Computed values

Task: estimate the r²SCAN result for ScZrAg4 (P4/mmm).
Answer: states at the Fermi level per eV per atom of its element (Sc 3d) 0.45, states at the Fermi level per eV per atom of its element (Zr 4d) 0.69 and states at the Fermi level per eV per atom of its element (Ag 4d) 0.025

Q: What does r²SCAN give for Nb3W2B6 (Cmmm, orthorhombic)?
A: The states at the Fermi level per eV per atom of its element (Nb 4d) is 0.65, the states at the Fermi level per eV per atom of its element (W 5d) is 0.59 and the states at the Fermi level per eV per atom of its element (B 2p) is 0.090.